DFT results

r2SCAN+rVV10 gives orthorhombic palladium diselenide a Vzz at the Se nucleus of 36.9 ×10²¹ V/m² and a ηQ(Se) of 0.46. r2SCAN meta-GGA gives NdFe4Sb12 (Im-3) a Vzz at the Nd nucleus of 0.00 ×10²¹ V/m², a Vzz at the Fe nucleus of 4.81 ×10²¹ V/m², a ηQ(Fe) of 0.00, a Vzz at the Sb nucleus of -17.6 ×10²¹ V/m², a ηQ(Sb) of 0.45 and a Sb NQCC (absolute value) of 231 MHz.